Formula, Space group, Case, Method, Remark, Result, measured
CdZn3Se3Te(11-20) slab, "P3m1, #156", 6.2-Å-thick slab, r2SCAN, -, ionization potential 5.87 eV, -
Sr4CaO5(110) slab, "I4/m, #87", 16.9-Å-thick slab, PBEsol, -, surface energy 0.93 J/m^2, -
SrLa2(110) slab, "I4/mmm, #139", 7.9-Å-thick slab, HSE06, -, calculated energy band gap 0.00 eV, -
La3RhAg2In3(10-10) slab, "P-62m, #189", 19.5-Å-thick slab, HSE06, -, density of electronic states g(E) within roughly 0.2 eV on either side of the Fermi level 0.683 states/eV per atom, -
Ta5Cu, P-1, -, r²SCAN+SOC, -, V/N 17.1 Å^3/atom, -
Ti4RhCo, "P4/mmm, #123", "neutral antisite Co on the Ti sublattice (Co_Ti) (next to 4 Co, 1 Rh and 9 Ti), cell size N_atoms = 24", PBEsol+SOC, doubtful, M_tot per cell 1.988 μ_B, -
CaWO4, "I41/a, #88", "Mn dopant on a Ca site (Mn_Ca), x_Mn = 12.5%", r²SCAN+rVV10, -, M_tot per cell 5 μ_B; maximum spin magnetic moment on a single atom 4.569 μ_B, -
hcp Mg, -, "neutral vacancy (Vac_Mg), pure-element reservoirs, 36-atom supercell", EAM (force field), -, formation enthalpy 0.65 eV, "Mg (hcp, P63/mmc): vacancy formation energy 0.79 eV"